Simulation summary

1. bare GaAs(110) + 1.5 Cl/nm², recoil ejection of Cl from the surface, outermost Cl coordinated to 1 Ga of the surface, one run after a 4.538 eV kick straight out along the normal, lateral cell area 1.35 nm², 0 K: r²SCAN molecular dynamics normal component of the Cl kinetic energy after 10.45 fs 3.90 eV, normal component of the Cl kinetic energy after 22.91 fs 2.84 eV, normal component of the Cl kinetic energy after 37.57 fs 1.96 eV, normal component of the Cl kinetic energy after 55.09 fs 1.30 eV, normal component of the Cl kinetic energy after 72.19 fs 0.98 eV, normal component of the Cl kinetic energy after 99.52 fs 0.71 eV